According to RPBE, diffusion of the interstitial O along the Σ3 (111)[1-10] symmetric tilt grain boundary in fluorite NiSi2 (remark: not checked against measurements) has an E_segr vs the same defect in bulk NiSi2 (<0 = bound) of -1.70 eV.